Calculations on Ni3Cu3Sn2 intermetallic (space group R-3m, No. 166) with PBEsol yield a formation energy of -0.09 eV/atom.
Calculations on RbGeBrI2 (space group Cm, No. 8) (+3.6% uniaxial strain along [001]) with PBEsol yield a volume of 40.0 Å³/atom.
With rev-vdW-DF2, we obtain for Pb3TeO6 (space group Cmcm, No. 63) a volume of 20.6 Å³/atom.
Calculations on the indium scandium aluminum oxide In2ScAlO6 (space group P4/mmm, No. 123) with MACE-MPA-0 (machine-learned potential) (remark: without LO-TO splitting) yield a highest zone-center phonon of 757 cm-1.
With MACE-MPA-0 (machine-learned potential), we obtain for the tungsten molybdenum oxide W2MoO9 (space group Cmmm, No. 65) (remark: without LO-TO splitting) a highest zone-center phonon of 926 cm-1.
Calculations on Al3InP4 (space group Amm2) (+0.75% uniaxial strain along [100]) with HSE06@PBE yield a calculated band gap of 2.17 eV.
With PBEsol, we obtain for TiSiO4 (space group P2) (+3% biaxial strain in the (100) plane, other dimensions held) an energy relative to the unstrained cell of 3.299 meV/atom and a mean in-plane stress, positive in tension of 1.930 GPa.
Calculations on VCuO4 (space group Imma) (+3% uniaxial strain along [001], other dimensions held) with r²SCAN yield a mean distance to the nearest neighbour of 1.756 Å, a shortest distance from V to its first shell of neighbours of 1.672 Å and a longest distance from V to its first shell of neighbours of 1.672 Å.